Relaxed structures from a DFT study of these cases:
- bis(N,N'-diisopropylacetamidinato)cobalt adsorbed on methylated amorphous SiO2 (a model of SiOCH), with 2.8 Si-CH3 and 1.4 OH per nm²
- the reaction O-H* + Co(iPr-amd)2 → O-Co(iPr-amd)* + HiPr-amd (Co(iPr-amd)2 = bis(N,N'-diisopropylacetamidinato)cobalt) on methylated amorphous SiO2 (a model of SiOCH), with 2.8 Si-CH3 and 1.4 OH per nm²

They can include metastable forms and reference structures, such as a clean host or a free molecule. Learned potentials proposed many of the starting structures, and made any amorphous part.

A slab (C20CoH54N4O56Si29, net moment 3 μB), relaxed in r2SCAN+rVV10 with the first 34 atoms held:
164
Lattice="12.0481 0 0 -0.1842 12.0409 0 0 0 35" pbc="T T F"
H 6.495 8.504 6
H 1.397 2.37 6.221
H 5.891 4.253 6.189
H 11.44 11.547 6.236
O 0.269 11.59 6.618
O 0.771 2.226 6.933
O 8.161 3.645 7.092
H 10.634 4.226 7.212
Si 6.606 3.958 7.436
Si 6.571 8.685 7.449
Si 0.771 0.764 7.654
O 7.192 10.182 7.744
H 2.94 4.14 7.884
Si 9.444 3.98 8.027
O 5.941 2.668 8.148
O 7.549 7.546 8.092
O 5.076 8.57 8.086
O 2.237 0.405 8.21
O 6.488 5.182 8.481
O 9.145 0.083 8.704
O 11.695 0.874 8.784
O 9.067 5.368 8.81
O 3.884 10.753 8.875
O 9.703 2.679 8.951
Si 7.654 6.183 8.968
Si 7.948 10.878 9
Si 3.326 0.06 9.346
Si 10.2 1.178 9.301
Si 4.285 9.267 9.312
O 8.806 9.659 9.647
O 2.968 8.441 9.835
O 6.863 11.426 10.101
O 5.329 9.28 10.562
O 2.308 11.819 10.685
Si 3.018 4.298 9.331
O 3.012 5.894 9.468
O 4.473 1.164 9.661
Si 5.368 2.513 9.671
O 4.387 3.747 9.99
O 1.805 3.601 10.151
O 7.31 6.458 10.518
Si 2.847 7.023 10.579
O 6.534 2.616 10.815
O 10.325 1.088 10.903
Si 9.2 9.483 11.214
O 1.403 6.794 11.287
O 11.727 3.265 11.531
O 10.672 10.041 11.485
O 4.132 7.03 11.583
Si 1.297 3.318 11.665
O 9.022 7.967 11.719
Si 7.093 11.467 11.712
Si 10.466 2.339 11.922
O 9.038 3.16 11.854
Si 4.967 8.398 11.916
Si 7.586 2.407 12.036
Si 7.678 7.089 11.952
Si 2.002 0.298 12.132
O 7.941 0.84 12.073
O 8.163 10.34 12.098
O 1.967 1.932 12.211
O 0.311 11.84 12.338
O 6.407 7.957 12.515
O 1.681 4.579 12.643
O 5.854 11.27 12.73
Si 1.151 6.125 12.751
Si 11.416 10.625 12.795
O 3.976 9.246 12.868
O 8.012 5.967 13.043
O 0.251 9.367 13.299
O 2.741 11.619 13.252
O 10.75 1.84 13.413
O 11.691 6.127 13.359
O 7.093 2.751 13.544
O 1.917 7.181 13.738
H 9.229 3.88 13.797
Si 3.352 10.284 13.95
O 10.377 11.262 13.88
Si 1.123 8.489 14.343
Si 5.966 11.233 14.391
Si 10.363 0.729 14.526
Si 8.498 5.784 14.587
H 7.122 9.113 14.566
O 9.156 4.289 14.669
H 8.278 10.418 14.814
O 6.26 0.706 14.924
O 8.813 1.041 14.903
Si 7.396 1.863 14.917
Si 11.303 6.477 14.939
O 2.259 9.506 14.874
O 4.532 10.713 14.941
O 9.713 6.815 14.973
C 7.26 10.095 15.02
H 6.22 5.504 15.443
O 0.055 7.858 15.386
H 3.569 1.33 15.681
H 11.494 4.152 15.737
C 7.093 6.092 15.73
H 6.817 7.148 15.68
O 11.367 0.939 15.75
H 0.892 5.107 16.111
C 11.848 5.129 16.067
H 7.123 9.994 16.099
H 2.352 0.202 16.3
H 2.021 1.931 16.326
C 2.808 1.185 16.449
H 6.18 3.332 16.435
C 7.133 2.8 16.473
H 11.262 0.519 16.647
H 7.93 3.502 16.695
H 7.344 5.863 16.767
H 9.927 9.252 16.861
H 11.482 5.3 17.082
H 5.309 0.366 17.258
H 7.069 2.073 17.286
H 2.036 9.126 17.336
H 10.341 2.48 17.52
H 8.747 10.309 17.646
H 8.942 0.458 17.689
C 3.419 1.26 17.841
C 9.66 9.742 17.803
H 11.81 8.243 17.859
H 3.931 11.261 17.878
C 4.53 0.222 18.009
H 3.854 2.264 17.97
C 10.787 10.631 18.231
H 2.122 7.648 18.313
C 1.804 8.693 18.309
N 10.727 11.985 18.258
C 9.66 0.664 18.499
C 9.975 2.155 18.494
H 9.47 8.953 18.533
C 0.318 8.807 18.616
N -0.064 10.207 18.563
N 2.369 1.049 18.817
H 9.09 2.739 18.751
H 4.979 0.281 19.003
Co 0.706 0 19.116
H 2.38 9.233 19.066
H 10.753 2.36 19.236
C 9.028 0.265 19.831
H 8.617 11.239 19.873
H 8.099 0.816 20.001
H 4.233 2.549 20.001
C 0.007 8.235 19.999
C 2.454 1.344 20.108
H 0.306 7.187 20.062
H 10.991 8.304 20.232
H 9.719 0.495 20.647
C 3.565 2.125 20.747
N 1.418 0.841 20.778
H 0.554 8.798 20.761
H 4.149 1.479 21.406
H 3.163 2.933 21.36
H 11.367 2.15 21.879
H 0.738 3.196 21.936
C 1.167 1.077 22.181
H 11.449 11.658 22.236
C 0.279 2.308 22.375
H 2.116 1.249 22.71
H 0.982 11.013 22.684
C 0.326 11.879 22.776
H 0.094 2.502 23.434
H 0.083 12.026 23.83

A slab (C20CoH54N4O56Si29, net moment 1 μB), relaxed in r2SCAN+rVV10 with the first 34 atoms held:
164
Lattice="12.0481 0 0 -0.1842 12.0409 0 0 0 35" pbc="T T F"
H 6.495 8.504 6
H 1.397 2.37 6.221
H 5.891 4.253 6.189
H 11.44 11.547 6.236
O 0.269 11.59 6.618
O 0.771 2.226 6.933
O 8.161 3.645 7.092
H 10.634 4.226 7.212
Si 6.606 3.958 7.436
Si 6.571 8.685 7.449
Si 0.771 0.764 7.654
O 7.192 10.182 7.744
H 2.94 4.14 7.884
Si 9.444 3.98 8.027
O 5.941 2.668 8.148
O 7.549 7.546 8.092
O 5.076 8.57 8.086
O 2.237 0.405 8.21
O 6.488 5.182 8.481
O 9.145 0.083 8.704
O 11.695 0.874 8.784
O 9.067 5.368 8.81
O 3.884 10.753 8.875
O 9.703 2.679 8.951
Si 7.654 6.183 8.968
Si 7.948 10.878 9
Si 3.326 0.06 9.346
Si 10.2 1.178 9.301
Si 4.285 9.267 9.312
O 8.806 9.659 9.647
O 2.968 8.441 9.835
O 6.863 11.426 10.101
O 5.329 9.28 10.562
O 2.308 11.819 10.685
Si 3.017 4.294 9.33
O 3.024 5.89 9.452
O 4.474 1.161 9.66
Si 5.367 2.512 9.668
O 4.383 3.74 9.993
O 1.801 3.601 10.153
O 7.304 6.464 10.515
Si 2.858 7.017 10.566
O 6.543 2.62 10.798
O 10.326 1.089 10.906
Si 9.198 9.483 11.217
O 1.411 6.782 11.262
O 10.668 10.041 11.504
O 11.731 3.251 11.557
O 4.142 7.021 11.571
Si 1.303 3.31 11.67
O 9.017 7.967 11.72
Si 7.089 11.467 11.713
Si 10.465 2.329 11.94
O 9.04 3.154 11.874
Si 4.966 8.395 11.913
Si 7.579 2.409 12.029
Si 7.671 7.092 11.95
Si 2.002 0.288 12.135
O 7.936 0.843 12.067
O 8.161 10.343 12.099
O 1.973 1.924 12.215
O 0.309 11.835 12.352
O 6.405 7.964 12.518
O 1.691 4.575 12.642
Si 1.16 6.122 12.726
O 5.85 11.271 12.729
Si 11.411 10.625 12.816
O 3.962 9.234 12.854
O 7.99 5.959 13.033
O 11.691 6.133 13.306
O 0.236 9.368 13.334
O 2.737 11.602 13.254
O 10.741 1.829 13.44
O 7.051 2.762 13.52
O 1.924 7.177 13.713
H 9.185 3.877 13.795
Si 3.349 10.265 13.948
O 10.372 11.266 13.905
Si 1.129 8.472 14.349
Si 5.955 11.25 14.393
Si 10.293 0.725 14.537
Si 8.48 5.788 14.577
O 9.108 4.28 14.67
H 7.084 9.139 14.696
H 8.282 10.425 14.749
O 6.186 0.733 14.912
O 8.738 1.037 14.862
Si 7.331 1.879 14.9
Si 11.298 6.456 14.888
O 9.714 6.806 14.925
O 2.268 9.482 14.88
O 4.538 10.682 14.93
C 7.273 10.156 15.046
H 6.196 5.602 15.445
O 0.078 7.799 15.381
H 11.521 4.092 15.524
H 1.817 0.986 15.695
C 7.099 6.137 15.738
H 6.876 7.206 15.719
O 11.219 0.961 15.831
H 3.536 1.434 15.814
C 11.799 5.049 15.966
H 0.831 5.064 16.133
H 7.21 10.159 16.138
C 2.713 0.917 16.314
C 7.085 2.832 16.448
H 6.205 3.47 16.358
H 10.234 9.51 16.441
H 2.797 11.905 16.408
H 11.109 0.49 16.676
H 7.939 3.445 16.721
H 7.347 5.869 16.766
H 11.308 5.124 16.939
H 8.887 8.519 17.006
H 6.89 2.115 17.247
H 4.046 9.079 17.169
C 9.724 9.138 17.332
H 2.073 2.523 17.562
H 11.035 7.502 17.557
C 2.445 1.5 17.697
H 11.767 3.071 17.713
H 4.155 10.754 17.673
H 9.331 9.993 17.883
H 8.762 0.006 17.957
H 2.198 6.983 18.01
C 4.244 9.726 18.024
H 9.201 1.71 18.053
H 4.428 2.261 18.066
C 10.681 8.325 18.189
N 1.397 0.721 18.344
H 0.527 6.557 18.414
H 5.273 9.564 18.358
C 3.715 1.581 18.536
Co 0.507 10.947 18.523
H 4.191 0.605 18.623
C 8.974 0.825 18.65
C 0.231 1.239 18.643
N 11.828 9.132 18.57
C 11.97 2.702 18.72
C 1.37 7.184 18.693
C 1.002 8.638 18.666
N 1.885 9.636 18.73
N 11.367 0.252 18.784
H 0.758 3.269 19.129
H 9.145 7.078 19.075
H 8.069 1.022 19.231
C 3.261 9.446 19.155
H 11.086 2.893 19.325
C 9.988 7.695 19.398
H 3.389 8.396 19.446
H 3.497 1.946 19.542
C 10.147 0.473 19.559
H 1.689 6.891 19.696
H 9.393 10.451 19.841
H 10.683 7.063 19.954
H 9.614 8.454 20.085
H 10.315 1.324 20.232
H 3.301 11.345 20.182
C 3.535 10.3 20.39
C 9.652 11.318 20.444
H 4.581 10.227 20.696
H 10.518 11.054 21.054
H 8.809 11.542 21.101
H 2.904 9.98 21.221

A slab (C20CoH54N4O56Si29, net moment 3 μB), relaxed in r2SCAN+rVV10 with the first 34 atoms held:
164
Lattice="12.0481 0 0 -0.1842 12.0409 0 0 0 35" pbc="T T F"
H 6.495 8.504 6
H 1.397 2.37 6.221
H 5.891 4.253 6.189
H 11.44 11.547 6.236
O 0.269 11.59 6.618
O 0.771 2.226 6.933
O 8.161 3.645 7.092
H 10.634 4.226 7.212
Si 6.606 3.958 7.436
Si 6.571 8.685 7.449
Si 0.771 0.764 7.654
O 7.192 10.182 7.744
H 2.94 4.14 7.884
Si 9.444 3.98 8.027
O 5.941 2.668 8.148
O 7.549 7.546 8.092
O 5.076 8.57 8.086
O 2.237 0.405 8.21
O 6.488 5.182 8.481
O 9.145 0.083 8.704
O 11.695 0.874 8.784
O 9.067 5.368 8.81
O 3.884 10.753 8.875
O 9.703 2.679 8.951
Si 7.654 6.183 8.968
Si 7.948 10.878 9
Si 3.326 0.06 9.346
Si 10.2 1.178 9.301
Si 4.285 9.267 9.312
O 8.806 9.659 9.647
O 2.968 8.441 9.835
O 6.863 11.426 10.101
O 5.329 9.28 10.562
O 2.308 11.819 10.685
Si 3.016 4.301 9.33
O 3.031 5.896 9.46
O 4.475 1.161 9.663
Si 5.367 2.514 9.669
O 4.379 3.739 9.992
O 1.795 3.616 10.151
O 7.303 6.471 10.513
Si 2.857 7.021 10.575
O 6.54 2.632 10.804
O 10.324 1.084 10.904
Si 9.199 9.484 11.214
O 1.413 6.786 11.274
O 11.727 3.252 11.55
O 10.673 10.041 11.482
O 4.137 7.034 11.585
Si 1.297 3.321 11.666
O 9.018 7.97 11.722
Si 7.088 11.468 11.716
Si 10.47 2.321 11.938
O 9.043 3.148 11.885
Si 4.969 8.402 11.92
Si 7.574 2.412 12.037
Si 7.672 7.093 11.951
Si 2.007 0.299 12.128
O 7.929 0.848 12.054
O 8.171 10.352 12.1
O 1.977 1.933 12.199
O 0.315 11.845 12.335
O 6.41 7.97 12.519
O 1.678 4.578 12.648
Si 1.151 6.127 12.739
Si 11.436 10.614 12.784
O 5.861 11.273 12.752
O 3.977 9.251 12.871
O 7.99 5.954 13.024
O 11.682 6.156 13.314
O 0.285 9.365 13.271
O 2.733 11.619 13.262
O 10.77 1.801 13.426
O 7.049 2.755 13.533
H 9.224 3.89 13.703
O 1.923 7.175 13.73
O 10.425 11.241 13.904
Si 3.348 10.279 13.957
Si 1.127 8.479 14.337
Si 5.957 11.252 14.417
Si 10.297 0.696 14.515
O 9.182 4.268 14.592
Si 8.5 5.754 14.561
H 7.029 9.113 14.742
H 8.262 10.367 14.731
O 8.742 0.993 14.796
H 1.846 1.531 14.85
O 6.2 0.734 14.946
Si 7.361 1.869 14.904
Si 11.287 6.481 14.901
O 9.697 6.807 14.933
O 2.254 9.501 14.882
O 4.52 10.716 14.957
H 2.853 2.951 15.145
C 7.256 10.13 15.066
O 0.038 7.86 15.362
H 6.254 5.379 15.451
C 2.222 2.201 15.626
H 11.515 4.142 15.579
C 7.106 6.004 15.724
H 6.781 7.045 15.679
O 11.048 0.894 15.929
H 3.42 6.1 15.885
H 11.983 0.694 16.019
C 11.833 5.104 15.98
H 1.374 2.716 16.086
H 0.873 5.111 16.087
H 4.189 7.679 16.129
H 3.861 0.96 16.212
H 7.232 10.153 16.159
C 7.269 2.761 16.5
H 1.596 11.668 16.513
H 6.307 3.256 16.645
H 8.077 3.473 16.641
C 3.815 6.786 16.636
C 2.991 1.432 16.689
H 7.377 5.787 16.758
H 11.418 5.198 16.984
H 4.652 6.294 17.138
H 1.91 7.62 17.148
C 2.109 0.332 17.286
H 7.36 1.989 17.267
H 5.226 0.384 17.709
N 3.424 2.379 17.695
C 2.756 7.144 17.667
H 1.236 0.78 17.772
H 2.457 11.788 18.039
H 3.656 9.053 18.166
N 2.316 5.918 18.3
H 0.218 7.605 18.38
C 4.356 2.129 18.612
C 5.159 0.862 18.686
H 11.25 2.748 18.705
Co 2.838 4.023 18.685
C 3.317 8.147 18.676
H 10.418 4.303 18.757
C 1.181 5.781 18.981
H 6.163 1.054 19.061
C 0.176 6.876 19.189
H 4.166 7.704 19.204
H 7.162 3.381 19.336
H 11.212 6.477 19.253
H 4.683 0.159 19.374
C 10.865 3.522 19.375
H 2.569 8.431 19.418
N 4.448 3.132 19.478
N 1.058 4.546 19.451
H 6.428 4.915 19.813
H 10.072 3.088 19.989
H 0.381 7.402 20.125
C 6.67 3.905 20.157
C -0.053 4.07 20.249
H 0.894 2.169 20.603
C 5.384 3.19 20.579
H 5.644 2.175 20.914
H 11.594 4.891 20.862
H 7.372 3.981 20.991
C 0.465 2.988 21.188
H 4.411 4.916 21.422
C 4.72 3.917 21.742
H 11.712 2.587 21.811
H 1.249 3.385 21.834
H 3.83 3.38 22.072
H 5.404 4.019 22.586

A slab (C20CoH54N4O56Si29, net moment 1 μB), relaxed in r2SCAN+rVV10 with the first 34 atoms held:
164
Lattice="12.0481 0 0 -0.1842 12.0409 0 0 0 35" pbc="T T F"
H 6.495 8.504 6
H 1.397 2.37 6.221
H 5.891 4.253 6.189
H 11.44 11.547 6.236
O 0.269 11.59 6.618
O 0.771 2.226 6.933
O 8.161 3.645 7.092
H 10.634 4.226 7.212
Si 6.606 3.958 7.436
Si 6.571 8.685 7.449
Si 0.771 0.764 7.654
O 7.192 10.182 7.744
H 2.94 4.14 7.884
Si 9.444 3.98 8.027
O 5.941 2.668 8.148
O 7.549 7.546 8.092
O 5.076 8.57 8.086
O 2.237 0.405 8.21
O 6.488 5.182 8.481
O 9.145 0.083 8.704
O 11.695 0.874 8.784
O 9.067 5.368 8.81
O 3.884 10.753 8.875
O 9.703 2.679 8.951
Si 7.654 6.183 8.968
Si 7.948 10.878 9
Si 3.326 0.06 9.346
Si 10.2 1.178 9.301
Si 4.285 9.267 9.312
O 8.806 9.659 9.647
O 2.968 8.441 9.835
O 6.863 11.426 10.101
O 5.329 9.28 10.562
O 2.308 11.819 10.685
Si 3.017 4.294 9.329
O 3.026 5.891 9.455
O 4.474 1.162 9.66
Si 5.367 2.512 9.669
O 4.383 3.741 9.993
O 1.801 3.598 10.148
O 7.307 6.459 10.518
Si 2.855 7.018 10.567
O 6.537 2.621 10.807
O 10.326 1.089 10.904
Si 9.195 9.484 11.217
O 1.406 6.779 11.26
O 11.729 3.257 11.548
O 10.667 10.035 11.504
O 4.136 7.027 11.577
Si 1.301 3.309 11.664
O 9.016 7.967 11.721
Si 7.088 11.472 11.713
Si 10.463 2.334 11.931
O 9.038 3.161 11.862
Si 4.967 8.397 11.915
Si 7.581 2.412 12.033
Si 7.673 7.089 11.953
Si 1.997 0.288 12.133
O 7.939 0.847 12.067
O 8.156 10.343 12.098
O 1.966 1.923 12.212
O 0.307 11.829 12.344
O 6.405 7.958 12.519
O 1.699 4.572 12.635
Si 1.165 6.117 12.725
O 5.846 11.289 12.73
Si 11.409 10.621 12.816
O 3.976 9.242 12.865
O 8.004 5.964 13.042
O 11.701 6.113 13.322
O 0.23 9.362 13.342
O 2.728 11.603 13.253
O 10.733 1.831 13.426
O 7.069 2.765 13.532
O 1.931 7.178 13.704
H 9.203 3.868 13.788
O 10.373 11.268 13.897
Si 3.345 10.272 13.952
Si 1.134 8.469 14.348
Si 5.944 11.27 14.394
Si 10.307 0.727 14.533
Si 8.5 5.778 14.581
O 9.13 4.271 14.664
H 7.046 9.145 14.703
H 8.26 10.418 14.744
O 6.19 0.75 14.922
O 8.748 1.019 14.867
Si 7.354 1.877 14.909
Si 11.32 6.436 14.905
O 9.736 6.787 14.95
O 2.271 9.479 14.881
O 4.522 10.716 14.936
C 7.249 10.161 15.045
H 6.213 5.591 15.447
O 0.101 7.782 15.389
H 1.913 1.167 15.585
H 11.48 4.089 15.674
C 7.12 6.118 15.746
H 6.902 7.188 15.74
O 11.251 0.974 15.8
H 3.577 1.762 15.791
H 0.894 5.026 16.048
C 11.849 5.059 16.005
H 10.373 9.433 16.087
H 7.19 10.176 16.136
C 2.755 1.23 16.275
H 6.324 3.495 16.436
H 3.087 0.213 16.494
C 7.168 2.807 16.482
H 11.076 0.693 16.723
H 8.063 3.362 16.752
H 7.368 5.836 16.771
H 8.956 8.791 16.919
H 11.486 5.235 17.021
C 9.867 9.377 17.05
H 6.951 2.076 17.265
H 1.89 2.897 17.275
H 4.39 9.753 17.317
H 9.595 10.389 17.348
C 2.32 1.927 17.558
H 11.096 7.774 17.685
H 8.673 0.43 17.901
H 4.338 11.412 17.886
H 4.22 2.842 18.027
C 10.773 8.741 18.09
N 1.263 1.137 18.175
H 0.752 7.014 18.191
H 2.461 7.459 18.15
C 4.417 10.374 18.212
N -0.107 9.57 18.298
C 3.486 2.188 18.504
H 11.013 3.448 18.504
C 1.13 9.106 18.48
N 1.98 10.119 18.523
Co 0.486 11.379 18.452
N 11.228 0.661 18.623
C 0.11 1.633 18.582
C 1.506 7.66 18.635
H 0.71 3.689 18.7
H 5.384 10.243 18.706
H 3.989 1.258 18.768
C 8.823 0.17 18.952
C 11.916 3.059 18.976
H 8.699 11.126 19.029
H 9.164 7.842 19.241
C 3.282 10.001 19.159
H 3.146 2.664 19.427
C 10.045 8.468 19.406
H 3.433 8.954 19.449
H 7.945 0.495 19.515
C 10.074 0.838 19.504
H 9.856 1.912 19.564
H 1.599 7.395 19.691
H 9.719 9.402 19.867
H 11.782 3.13 20.058
H 10.703 7.96 20.115
H 3.07 11.876 20.214
C 3.303 10.834 20.439
C 10.393 0.34 20.912
H 4.283 10.792 20.92
H 10.483 11.324 20.875
H 2.552 10.473 21.145
H 11.238 0.885 21.339
H 9.534 0.454 21.578

A slab (C20CoH54N4O56Si29, net moment 3 μB), relaxed in r2SCAN+rVV10 with the first 34 atoms held:
164
Lattice="12.0481 0 0 -0.1842 12.0409 0 0 0 35" pbc="T T F"
H 6.495 8.504 6
H 1.397 2.37 6.221
H 5.891 4.253 6.189
H 11.44 11.547 6.236
O 0.269 11.59 6.618
O 0.771 2.226 6.933
O 8.161 3.645 7.092
H 10.634 4.226 7.212
Si 6.606 3.958 7.436
Si 6.571 8.685 7.449
Si 0.771 0.764 7.654
O 7.192 10.182 7.744
H 2.94 4.14 7.884
Si 9.444 3.98 8.027
O 5.941 2.668 8.148
O 7.549 7.546 8.092
O 5.076 8.57 8.086
O 2.237 0.405 8.21
O 6.488 5.182 8.481
O 9.145 0.083 8.704
O 11.695 0.874 8.784
O 9.067 5.368 8.81
O 3.884 10.753 8.875
O 9.703 2.679 8.951
Si 7.654 6.183 8.968
Si 7.948 10.878 9
Si 3.326 0.06 9.346
Si 10.2 1.178 9.301
Si 4.285 9.267 9.312
O 8.806 9.659 9.647
O 2.968 8.441 9.835
O 6.863 11.426 10.101
O 5.329 9.28 10.562
O 2.308 11.819 10.685
Si 3.019 4.3 9.329
O 3.032 5.895 9.458
O 4.474 1.161 9.661
Si 5.367 2.512 9.671
O 4.384 3.742 9.992
O 1.8 3.613 10.149
O 7.312 6.456 10.52
Si 2.854 7.021 10.572
O 6.529 2.62 10.819
O 10.321 1.088 10.902
Si 9.196 9.482 11.215
O 1.405 6.784 11.263
O 11.721 3.264 11.527
O 10.67 10.037 11.484
O 4.132 7.032 11.584
Si 1.291 3.319 11.661
O 9.021 7.967 11.721
Si 7.09 11.47 11.715
Si 10.46 2.339 11.92
O 9.032 3.162 11.859
Si 4.971 8.398 11.917
Si 7.58 2.409 12.041
Si 7.68 7.086 11.955
Si 1.997 0.298 12.128
O 7.942 0.844 12.065
O 8.158 10.34 12.098
O 1.965 1.933 12.201
O 0.305 11.845 12.328
O 6.41 7.955 12.516
O 1.67 4.579 12.643
Si 1.143 6.128 12.728
O 5.855 11.291 12.744
Si 11.42 10.624 12.789
O 3.993 9.249 12.877
O 8.011 5.966 13.049
O 2.729 11.608 13.247
O 11.675 6.154 13.313
O 0.262 9.374 13.297
O 10.743 1.84 13.411
O 7.083 2.746 13.551
O 1.918 7.178 13.715
H 9.234 3.87 13.775
O 10.385 11.258 13.878
Si 3.35 10.282 13.952
Si 1.129 8.482 14.335
Si 5.953 11.256 14.408
Si 10.349 0.724 14.517
Si 8.504 5.764 14.589
H 7.058 9.117 14.63
O 9.156 4.265 14.653
H 3.049 2.288 14.76
H 8.26 10.397 14.762
O 8.789 1.001 14.866
Si 7.397 1.857 14.922
Si 11.313 6.469 14.908
O 2.266 9.492 14.875
O 6.233 0.727 14.957
O 9.722 6.787 14.981
C 7.246 10.113 15.033
O 4.515 10.737 14.951
O 0.064 7.843 15.372
H 6.23 5.478 15.457
H 2.227 0.943 15.57
C 2.455 2.008 15.632
H 1.505 2.546 15.602
H 0.948 4.963 15.745
C 7.109 6.053 15.749
H 6.839 7.111 15.732
O 11.325 0.962 15.753
H 11.423 4.157 15.792
C 11.934 5.103 15.966
H 4.047 4.158 16.109
H 7.17 10.061 16.122
H 10.468 10.153 16.27
C 7.246 2.763 16.514
H 6.349 3.382 16.548
H 11.278 0.512 16.64
H 8.115 3.375 16.735
H 7.371 5.794 16.776
H 4.152 1.754 16.888
C 3.209 2.319 16.914
C 3.535 3.81 17.011
H 11.857 5.36 17.023
H 0.849 10.5 16.981
H 2.611 4.38 17.123
H 7.146 2 17.293
C 10.203 9.883 17.294
H 10.234 8.793 17.358
H 9.178 10.208 17.478
H 4.167 4.03 17.875
H 0.667 9.022 17.932
H 9.901 4.223 17.954
C 0.564 10.108 17.96
N 2.415 1.902 18.058
C 11.181 10.514 18.283
N 11.122 11.974 18.261
H 8.327 0.05 18.657
H 4.768 0.398 18.743
Co 0.581 1.427 18.707
H 1.259 10.517 18.697
C 10.358 0.643 18.903
N 10.696 1.914 19.009
C 10.108 4.262 19.023
H 4.978 2.111 19.076
C 2.948 1.429 19.176
H 11.156 4.547 19.152
H 10.94 10.15 19.295
C 9.09 0.047 19.441
C 4.423 1.221 19.375
H 8.805 2.649 19.532
H 9.482 5.031 19.48
C 9.865 2.906 19.669
H 9.06 11.052 19.739
N 2.005 1.11 20.063
H 8.704 0.608 20.289
H 4.663 0.987 20.409
H 0.615 10.983 21.043
C 10.177 2.957 21.164
H 11.237 3.183 21.305
H 2.914 11.858 21.306
C 2.251 0.518 21.359
H 9.973 1.999 21.647
H 9.587 3.729 21.664
H 0.15 0.398 21.808
C 0.83 11.77 21.769
H 3.451 2.171 22.114
C 2.571 1.592 22.4
H 1.729 2.283 22.482
H 0.961 11.315 22.752
H 2.754 1.148 23.382

A slab (C20CoH54N4O56Si29, net moment 1 μB), relaxed in r2SCAN+rVV10 with the first 34 atoms held:
164
Lattice="12.0481 0 0 -0.1842 12.0409 0 0 0 35" pbc="T T F"
H 6.495 8.504 6
H 1.397 2.37 6.221
H 5.891 4.253 6.189
H 11.44 11.547 6.236
O 0.269 11.59 6.618
O 0.771 2.226 6.933
O 8.161 3.645 7.092
H 10.634 4.226 7.212
Si 6.606 3.958 7.436
Si 6.571 8.685 7.449
Si 0.771 0.764 7.654
O 7.192 10.182 7.744
H 2.94 4.14 7.884
Si 9.444 3.98 8.027
O 5.941 2.668 8.148
O 7.549 7.546 8.092
O 5.076 8.57 8.086
O 2.237 0.405 8.21
O 6.488 5.182 8.481
O 9.145 0.083 8.704
O 11.695 0.874 8.784
O 9.067 5.368 8.81
O 3.884 10.753 8.875
O 9.703 2.679 8.951
Si 7.654 6.183 8.968
Si 7.948 10.878 9
Si 3.326 0.06 9.346
Si 10.2 1.178 9.301
Si 4.285 9.267 9.312
O 8.806 9.659 9.647
O 2.968 8.441 9.835
O 6.863 11.426 10.101
O 5.329 9.28 10.562
O 2.308 11.819 10.685
Si 3.017 4.294 9.329
O 3.025 5.89 9.454
O 4.474 1.161 9.66
Si 5.367 2.512 9.669
O 4.383 3.741 9.993
O 1.802 3.597 10.149
O 7.308 6.458 10.518
Si 2.855 7.018 10.567
O 6.539 2.622 10.806
O 10.326 1.089 10.904
Si 9.195 9.484 11.218
O 1.407 6.778 11.26
O 10.667 10.034 11.505
O 11.73 3.256 11.55
O 4.136 7.026 11.575
Si 1.302 3.308 11.665
O 9.016 7.967 11.721
Si 7.088 11.472 11.713
Si 10.464 2.333 11.933
O 9.039 3.16 11.864
Si 4.968 8.396 11.915
Si 7.581 2.412 12.032
Si 7.674 7.089 11.953
Si 1.997 0.286 12.133
O 7.939 0.847 12.066
O 8.155 10.343 12.099
O 1.966 1.921 12.214
O 0.308 11.826 12.346
O 6.405 7.957 12.518
O 1.701 4.571 12.636
Si 1.166 6.116 12.726
O 5.845 11.291 12.729
Si 11.409 10.619 12.817
O 3.976 9.241 12.864
O 8.005 5.964 13.042
O 11.703 6.111 13.323
O 0.227 9.359 13.347
O 2.73 11.602 13.253
O 10.735 1.829 13.428
O 7.067 2.765 13.53
O 1.932 7.178 13.704
H 9.203 3.868 13.789
O 10.372 11.266 13.898
Si 3.346 10.27 13.951
Si 1.135 8.467 14.351
Si 5.943 11.271 14.392
Si 10.305 0.726 14.534
Si 8.501 5.777 14.582
O 9.128 4.269 14.665
H 7.049 9.149 14.697
H 8.261 10.424 14.75
O 6.188 0.751 14.921
O 8.745 1.019 14.864
Si 7.352 1.878 14.907
Si 11.323 6.433 14.907
O 2.271 9.478 14.881
O 4.523 10.714 14.935
O 9.739 6.784 14.95
C 7.248 10.164 15.044
O 0.105 7.777 15.392
H 6.213 5.597 15.45
H 1.924 1.107 15.595
H 11.488 4.082 15.659
C 7.122 6.121 15.748
H 6.908 7.193 15.741
O 11.246 0.97 15.804
H 3.599 1.666 15.808
C 11.848 5.051 16.004
H 0.892 5.025 16.06
H 10.374 9.429 16.091
H 7.182 10.175 16.135
C 2.765 1.149 16.288
H 6.324 3.497 16.435
H 3.074 0.126 16.504
C 7.168 2.808 16.481
H 11.078 0.669 16.723
H 8.063 3.363 16.749
H 7.371 5.84 16.772
H 8.937 8.788 16.888
H 11.471 5.215 17.015
C 9.85 9.365 17.043
H 6.952 2.077 17.264
H 1.928 2.827 17.297
H 4.333 9.654 17.291
H 9.582 10.375 17.349
C 2.34 1.847 17.574
H 11.048 7.74 17.677
H 8.661 0.414 17.914
H 4.32 11.305 17.886
H 4.26 2.717 18.051
H 2.328 7.34 18.083
C 10.731 8.705 18.09
N 1.269 1.07 18.184
C 4.387 10.261 18.195
N -0.141 9.517 18.322
H 0.627 6.943 18.356
C 3.509 2.08 18.524
H 11.027 3.392 18.474
C 1.09 9.036 18.508
N 1.955 10.036 18.548
Co 0.475 11.318 18.467
N 11.227 0.614 18.622
C 0.118 1.578 18.58
H 0.724 3.634 18.669
C 1.444 7.586 18.673
H 5.362 10.107 18.666
H 3.987 1.137 18.787
C 8.817 0.147 18.962
C 11.929 3.01 18.954
H 8.685 11.102 19.033
H 9.091 7.819 19.207
C 3.266 9.892 19.158
H 3.176 2.561 19.447
C 9.981 8.427 19.392
H 3.408 8.839 19.43
H 7.946 0.475 19.534
C 10.078 0.802 19.509
H 9.871 1.878 19.571
H 1.666 7.359 19.719
H 9.666 9.361 19.861
H 11.793 3.098 20.035
H 10.62 7.899 20.102
H 3.096 11.754 20.243
C 3.324 10.707 20.45
C 10.398 0.3 20.915
H 4.314 10.649 20.908
H 10.475 11.281 20.878
H 2.585 10.343 21.167
H 11.252 0.835 21.337
H 9.545 0.425 21.586
